When Ge₂LaRu₂ (I4/mmm) is calculated with r²SCAN+rVV10, the magnetic moment per atom is 0.00 μ_B/atom.
We ran r²SCAN+rVV10 on Bi₂LaO₃ (P-3m1) and found that its magnetic moment per atom is 0.00 μ_B/atom.
When Be₃N₄W (Pmn2₁) is calculated with r²SCAN, the magnetic moment per atom is 0.00 μ_B/atom.
When Br₆CdCs₂Sr (P-3m1) is calculated with r²SCAN, the magnetic moment per atom is 0.00 μ_B/atom.
When Br₃HgRb (Pnma) is calculated with r²SCAN+rVV10, the magnetic moment per atom is 0.00 μ_B/atom.
When Li9Y (R-3m) is calculated with GGA-PBEsol, the magnetic moment per atom is 0.00 μ_B/atom.
We ran r²SCAN+rVV10 on MgSe₈Si₃Tl₂ (C2/c) and found that its magnetic moment per atom is 0.00 μ_B/atom.
When AlCaInS₄ (I-4) is calculated with r²SCAN, the magnetic moment per atom is 0.00 μ_B/atom.